Simulation summary

anatase polymorph of TiO₂ with 1 O-site vacancy and substitution of 2 Ti by Nd per 16 formula units, lowest-energy configuration found, relaxed to zero stress, space group P1, parent anatase axes with a ≤ b, single domain at 0 K and constant strain | DFT-PBEsol (remark: the same calculation in r2SCAN+rVV10 missed its lab check; the anatase cell is partly reconstructed; functionals give different space groups; seems to include a switch that may be irreversible; the cell is polar, so this may be a frozen ferroelectric's response) | relative permittivity ε_r in the a direction from the D–E chord between ±1 MV/cm: 88.6 | electric-field-induced polarisation at 1 MV/cm along the stiffer of the ±a directions: 5.83 μC cm⁻² | energy stored per unit volume at 1 MV/cm along a, in the less easily polarised sense: 2.89 J/cm³ | field-induced polarization along a at 1 MV/cm (softer sense): 9.69 μC cm⁻² | stored energy density at 1 MV/cm along a (softer field polarity): 3.23 J/cm³
perovskite SrTiO₃ with 2 Sr replaced by Ba and 2 Ti by Zr in a supercell of 8 formula units, SQS (one configuration), zero-stress relaxation, monoclinic Cc, pseudocubic a ≤ b ≤ c, single domain at 0 K, constant strain (clamped) | r²SCAN+rVV10 with PBEsol's Born charges and ε∞ (remark: this method missed its lab check; seems to include a switch that may be irreversible; the cell is polar, so this may be a frozen ferroelectric's response; omits the quantum motion that keeps real SrTiO3 non-polar) | b-axis relative permittivity between −1 and +1 MV/cm: 163 | ΔP_b at 1 MV/cm (stiffer polarity): 5.51 μC cm⁻² | energy-storage density W at E = 1 MV/cm (E ∥ b, stiffer polarity): 2.57 J/cm³ | change in polarization on applying 1 MV/cm along the softer of the ±b directions: 23.26 μC cm⁻² | W_st (1 MV/cm, E ∥ b, softer sense): 6.42 J/cm³
rutile TiO2 with 1 Sr for Ti and 1 O vacancy in 12 formula units, lowest arrangement found, stress-free, space group P1, the ideal rutile cell's axes a ≤ b, single domain at 0 K and fixed strain | DFT-PBEsol (remark: the same calculation in r2SCAN+rVV10 missed its lab check; the rutile cell is probably only metastable; the rutile cell is partly reconstructed; the rutile cell can't hold a distortion that may lower it; the cell is polar, so this may be a frozen ferroelectric's response; undoped rutile TiO2 comes out much too soft) | b-axis relative permittivity between −1 and +1 MV/cm: 67.5 | ΔP_b at 1 MV/cm (stiffer polarity): 5.75 μC cm⁻² | energy-storage density W at E = 1 MV/cm (E ∥ b, stiffer polarity): 2.85 J/cm³ | change in polarization on applying 1 MV/cm along the softer of the ±b directions: 6.03 μC cm⁻² | W_st (1 MV/cm, E ∥ b, softer sense): 3.02 J/cm³
perovskite BaTiO3 with 1 La for Ba and 1 N for O in 8 formula units, lowest arrangement found, stress-free, space group Cm, pseudocubic axes a ≤ b ≤ c, single domain at 0 K and fixed strain | DFT (LDA) (remark: the same calculation in r2SCAN+rVV10 missed its lab check; seems to include a switch that may be irreversible; the cell is polar, so this may be a frozen ferroelectric's response) | b-axis relative permittivity between −1 and +1 MV/cm: 223 | ΔP_b at 1 MV/cm (stiffer polarity): 8.90 μC cm⁻² | energy-storage density W at E = 1 MV/cm (E ∥ b, stiffer polarity): 3.88 J/cm³ | change in polarization on applying 1 MV/cm along the softer of the ±b directions: 30.42 μC cm⁻² | W_st (1 MV/cm, E ∥ b, softer sense): 8.59 J/cm³
perovskite BaZrO₃ with 1 Zr replaced by Ga and 1 O by F in a supercell of 8 formula units, lowest-energy configuration found, zero stress, space group P4, pseudocubic axes a ≤ b ≤ c, single-domain response at 0 K and constant strain | r²SCAN+rVV10 with PBEsol's Born charges and ε∞ (remark: not checked against measurements; functionals disagree on whether it's polar) | dielectric constant along c between fields of ±1 MV/cm: 43.6 | field-induced polarization at 1 MV/cm along c (stiffer field polarity): 3.74 μC cm⁻² | electrostatic energy density stored under a c-axis field of 1 MV/cm in the stiffer sense: 1.86 J/cm³ | induced polarization P_ind at E = 1 MV/cm (along c, softer polarity): 3.80 μC cm⁻² | energy storage density at 1 MV/cm in the softer direction along the c axis: 1.90 J/cm³
SrZrO₃ (perovskite, 8 f.u. cell, 4 Hf in place of Zr), single stress-free SQS, space group P1̄, pseudocubic axes a ≤ b ≤ c, single-domain response at 0 K and constant strain | r²SCAN+rVV10 with PBEsol's Born charges and ε∞ (remark: not checked against measurements) | relative permittivity ε_r in the a direction from the D–E chord between ±1 MV/cm: 31.6 | polarization change ΔP along a under an applied field of 1 MV/cm: 2.71 μC cm⁻² | a-axis stored energy density U at 1 MV/cm: 1.34 J/cm³
perovskite SrZrO₃ with 1 Zr replaced by Ta and 1 O by N in a supercell of 8 formula units, lowest-energy configuration found, zero stress, space group P1, pseudocubic axes a ≤ b ≤ c, single-domain response at 0 K and constant strain | DFT (LDA) (remark: not checked against measurements; the cell is polar, so this may be a frozen ferroelectric's response) | relative permittivity ε_r in the a direction from the D–E chord between ±1 MV/cm: 38.1 | electric-field-induced polarisation at 1 MV/cm along the stiffer of the ±a directions: 3.27 μC cm⁻² | energy stored per unit volume at 1 MV/cm along a, in the less easily polarised sense: 1.64 J/cm³ | field-induced polarization along a at 1 MV/cm (softer sense): 3.29 μC cm⁻² | stored energy density at 1 MV/cm along a (softer field polarity): 1.64 J/cm³
defective BaTiO₃ in the perovskite structure with 1 O vacancy and 2 Ti-site Er per 8 f.u., lowest-energy configuration found, zero stress, space group P1, pseudocubic axes a ≤ b ≤ c, single-domain response at 0 K and constant strain | DFT-PBEsol (remark: the same calculation in r2SCAN+rVV10 missed its lab check) | dielectric constant along c between fields of ±1 MV/cm: 29.7 | field-induced polarization at 1 MV/cm along c (stiffer field polarity): 2.47 μC cm⁻² | electrostatic energy density stored under a c-axis field of 1 MV/cm in the stiffer sense: 1.22 J/cm³ | induced polarization P_ind at E = 1 MV/cm (along c, softer polarity): 2.61 μC cm⁻² | energy storage density at 1 MV/cm in the softer direction along the c axis: 1.31 J/cm³
anatase-phase TiO₂ with 1 Ti replaced by P and 1 O replaced by N in a cell of 16 formula units, lowest-energy configuration found, relaxed to zero stress, space group P1, parent anatase axes with a ≤ b, single domain at 0 K and constant strain | r²SCAN+rVV10 with PBEsol's Born charges and ε∞ (remark: this method missed its lab check; the cell is polar, so this may be a frozen ferroelectric's response) | b-axis relative permittivity between −1 and +1 MV/cm: 51.0 | ΔP_b at 1 MV/cm (stiffer polarity): 4.37 μC cm⁻² | energy-storage density W at E = 1 MV/cm (E ∥ b, stiffer polarity): 2.17 J/cm³ | change in polarization on applying 1 MV/cm along the softer of the ±b directions: 4.49 μC cm⁻² | W_st (1 MV/cm, E ∥ b, softer sense): 2.24 J/cm³
perovskite BaTiO₃ with 3 Ba replaced by La and 3 Ti by Al in a supercell of 8 formula units, a single quasirandom cell relaxed at zero stress, Cm, a ≤ b ≤ c in the pseudocubic frame, one domain at 0 K, clamped strain | r²SCAN+rVV10 with PBEsol's Born charges and ε∞ (remark: this method missed its lab check; the cell is polar, so this may be a frozen ferroelectric's response) | dielectric constant along c between fields of ±1 MV/cm: 122 | field-induced polarization at 1 MV/cm along c (stiffer field polarity): 10.05 μC cm⁻² | electrostatic energy density stored under a c-axis field of 1 MV/cm in the stiffer sense: 3.94 J/cm³ | induced polarization P_ind at E = 1 MV/cm (along c, softer polarity): 11.33 μC cm⁻² | energy storage density at 1 MV/cm in the softer direction along the c axis: 4.33 J/cm³
defective BaZrO₃ in the perovskite structure with 1 O vacancy and 2 Ba-site Na per 8 f.u., lowest-energy supercell configuration found, free of stress, orthorhombic Pmm2, pseudocubic cell edges a ≤ b ≤ c, single domain at 0 K, clamped cell | DFT (LDA) (remark: not checked against measurements; the field probably drives it into or near another form; the cell is polar, so this may be a frozen ferroelectric's response; its symmetry isn't settled) | b-axis relative permittivity between −1 and +1 MV/cm: 85.0 | electric-field-induced polarisation in the b direction under 1 MV/cm: 7.44 μC cm⁻² | b-axis energy storage density (ESD) at 1 MV/cm: 3.63 J/cm³
TiO₂ (anatase, 16 f.u.) with Ti partially replaced by 1 Al and 1 V, lowest-energy configuration located, no residual stress, space group Pm, ideal anatase a ≤ b, single domain, 0 K, constant-strain (clamped) conditions | DFT-PBEsol (remark: the same calculation in r2SCAN+rVV10 missed its lab check; the cell is polar, so this may be a frozen ferroelectric's response) | relative permittivity ε_r in the a direction from the D–E chord between ±1 MV/cm: 64.6 | polarization change ΔP along a under an applied field of 1 MV/cm: 5.63 μC cm⁻² | a-axis stored energy density U at 1 MV/cm: 2.74 J/cm³
SrHfO₃ (perovskite, 8 f.u. cell, 1 Zn in place of Sr), zero stress, Pm, pseudocubic a ≤ b ≤ c, monodomain, 0 K, clamped | DFT-PBEsol (remark: not checked against measurements) | b-axis relative permittivity between −1 and +1 MV/cm: 26.9 | electric-field-induced polarisation in the b direction under 1 MV/cm: 2.29 μC cm⁻² | b-axis energy storage density (ESD) at 1 MV/cm: 1.14 J/cm³
perovskite-type SrZrO₃ co-doped on the Zr sublattice with 1 In and 1 Nb per 8 formula units, lowest-energy configuration located, stress-free, space-group symmetry P1̄, a_pc ≤ b_pc ≤ c_pc, clamped single domain at 0 K | DFT (LDA) (remark: not checked against measurements) | relative permittivity ε_r in the a direction from the D–E chord between ±1 MV/cm: 39.5 | polarization change ΔP along a under an applied field of 1 MV/cm: 3.41 μC cm⁻² | a-axis stored energy density U at 1 MV/cm: 1.71 J/cm³
anatase TiO₂/SnO₂ (100) superlattice, 3 and 1 cation planes in turn, stress-free, space group Pmma, the ideal anatase cell's axes, single domain at 0 K and fixed strain | DFT-PBEsol (remark: the same calculation in r2SCAN+rVV10 missed its lab check) | k value normal to the layers between fields of ±1 MV/cm: 60.4 | induced dipole moment per unit volume perpendicular to the layers at 1 MV/cm: 5.26 μC cm⁻² | stored energy density at an out-of-plane field of 1 MV/cm: 2.55 J/cm³
BaTiO₃–BaZrO₃ perovskite superlattice with (001) orientation, 2 and 2 cation planes in turn, stress-free, space group Pnc2, pseudocubic axes a ≤ b, single domain at 0 K and fixed strain | DFT-PBEsol (remark: the same calculation in r2SCAN+rVV10 missed its lab check; the cell is polar, so this may be a frozen ferroelectric's response) | k value normal to the layers between fields of ±1 MV/cm: 60.2 | induced dipole moment per unit volume perpendicular to the layers at 1 MV/cm: 5.25 μC cm⁻² | stored energy density at an out-of-plane field of 1 MV/cm: 2.59 J/cm³
perovskite BaZrO3 with 2 Er for Zr and 1 O vacancy in 8 formula units, lowest arrangement found, stress-free, space group Pmm2, pseudocubic axes a ≤ b ≤ c, single domain at 0 K and fixed strain | DFT (LDA) (remark: not checked against measurements; the cell is polar, so this may be a frozen ferroelectric's response) | relative permittivity ε_r in the a direction from the D–E chord between ±1 MV/cm: 42.9 | polarization change ΔP along a under an applied field of 1 MV/cm: 3.71 μC cm⁻² | a-axis stored energy density U at 1 MV/cm: 1.85 J/cm³
rutile TiO₂ supercell (16 formula units) with 1 C substituting for Ti, stress-free, space group Cm, the ideal rutile cell's axes a ≤ b, single domain at 0 K and fixed strain | DFT-PBEsol (remark: the same calculation in r2SCAN+rVV10 missed its lab check; the cell is polar, so this may be a frozen ferroelectric's response; undoped rutile TiO2 comes out much too soft) | dielectric constant along c between fields of ±1 MV/cm: 198 | field-induced polarization at 1 MV/cm along the c axis: 17.42 μC cm⁻² | stored energy density at 1 MV/cm along the c axis: 6.52 J/cm³
cell of 16 SrO formula units in the NaCl structure with 8 Ba substituting for Sr, single-domain crystal at 0 K modeled by one zero-stress SQS, strain held fixed, space group P1, pseudocubic lattice constants a ≤ b ≤ c | DFT (LDA) (remark: not checked against measurements; the cell is polar, so this may be a frozen ferroelectric's response) | dielectric constant along c between fields of ±1 MV/cm: 64.4 | field-induced polarization at 1 MV/cm along c (stiffer field polarity): 5.17 μC cm⁻² | electrostatic energy density stored under a c-axis field of 1 MV/cm in the stiffer sense: 2.25 J/cm³ | induced polarization P_ind at E = 1 MV/cm (along c, softer polarity): 6.07 μC cm⁻² | energy storage density at 1 MV/cm in the softer direction along the c axis: 2.75 J/cm³
SrHfO₃ perovskite, Sr site shared with 1 Bi and 1 K per 8 formula units, lowest-energy config. found, stress = 0, SG Pm, pseudocubic a ≤ b ≤ c, single domain, 0 K, const. strain | DFT (LDA) (remark: not checked against measurements; the cell is polar, so this may be a frozen ferroelectric's response) | relative permittivity ε_r in the a direction from the D–E chord between ±1 MV/cm: 48.5 | polarization change ΔP along a under an applied field of 1 MV/cm: 4.20 μC cm⁻² | a-axis stored energy density U at 1 MV/cm: 2.22 J/cm³
perovskite-type SrZrO₃ co-doped on the Zr sublattice with 1 Y and 1 Ta per 8 formula units, lowest-energy configuration located, stress-free, space-group symmetry P1̄, a_pc ≤ b_pc ≤ c_pc, clamped single domain at 0 K | DFT (LDA) (remark: not checked against measurements) | relative permittivity ε_r in the a direction from the D–E chord between ±1 MV/cm: 41.8 | polarization change ΔP along a under an applied field of 1 MV/cm: 3.62 μC cm⁻² | a-axis stored energy density U at 1 MV/cm: 1.82 J/cm³
rutile TiO2 with 1 In for Ti and 1 interstitial H in 16 formula units, lowest arrangement found, stress-free, space group P1, the ideal rutile cell's axes a ≤ b, single domain at 0 K and fixed strain | DFT (LDA) (remark: the same calculation in r2SCAN+rVV10 missed its lab check; the rutile cell can't hold a distortion that may lower it; the cell is polar, so this may be a frozen ferroelectric's response; undoped rutile TiO2 comes out much too soft) | dielectric constant along c between fields of ±1 MV/cm: 213 | field-induced polarization at 1 MV/cm along c (stiffer field polarity): 16.85 μC cm⁻² | electrostatic energy density stored under a c-axis field of 1 MV/cm in the stiffer sense: 7.68 J/cm³ | induced polarization P_ind at E = 1 MV/cm (along c, softer polarity): 20.67 μC cm⁻² | energy storage density at 1 MV/cm in the softer direction along the c axis: 9.58 J/cm³
perovskite KTaO3 with 4 Na for K in 8 formula units, one quasi-random cell, stress-free, space group Pmmm, pseudocubic axes a ≤ b ≤ c, single domain at 0 K and fixed strain | DFT-PBEsol (remark: the same calculation in r2SCAN+rVV10 missed its lab check; functionals give different space groups; the soft mode is very sensitive to the pseudopotentials) | b-axis relative permittivity between −1 and +1 MV/cm: 192 | electric-field-induced polarisation in the b direction under 1 MV/cm: 16.95 μC cm⁻² | b-axis energy storage density (ESD) at 1 MV/cm: 5.32 J/cm³
SrZrO₃ in the perovskite structure with 1 H_i and 1 Zr-site Y per 8 f.u., lowest-energy configuration found, zero stress, space group P1, pseudocubic axes a ≤ b ≤ c, single-domain response at 0 K and constant strain | r²SCAN+rVV10 with PBEsol's Born charges and ε∞ (remark: not checked against measurements; the cell is polar, so this may be a frozen ferroelectric's response) | dielectric constant along c between fields of ±1 MV/cm: 35.5 | field-induced polarization at 1 MV/cm along c (stiffer field polarity): 3.01 μC cm⁻² | electrostatic energy density stored under a c-axis field of 1 MV/cm in the stiffer sense: 1.50 J/cm³ | induced polarization P_ind at E = 1 MV/cm (along c, softer polarity): 3.09 μC cm⁻² | energy storage density at 1 MV/cm in the softer direction along the c axis: 1.55 J/cm³